{"compound": "alpha-cristobalite SiO2 (101) surface carrying 4.9 × 10¹⁴ single silanols/cm²", "system": "band of the O-H stretch of OH bonded to Si (one mode per cell) at the reacting site after the step O-HfI3* + H2O → O-HfI2(OH)* + HI (earlier: HfI4 binds at O-H and loses I as HI), cell area 1.6 nm²", "method": "GGA-PBEsol", "remark": "not checked against measurements; the product may have lower forms; rough, from few k-points", "in-plane infrared intensity Ix + Iy per cell [km/mol]": 420}